Formula  Case  Functional  Remark  net Bader charge on the Mg atom [e]  Total Bader charge of the ligands [e]  Displacement of the Mg atom away from the surface [Å]  Minimum Mg-surface bond length [Å]  Residual coordination number of the Mg atom to the surface
clean MgO(100) slab  top Mg atom (originally bonded to 5 O) carrying 2 Cl and 2 CH3CN (the surface has 2 H on its O atoms), 1.41 nm² cell  r2SCAN+rVV10  a state may be metastable  1.74  -1.84  2.22  1.97  1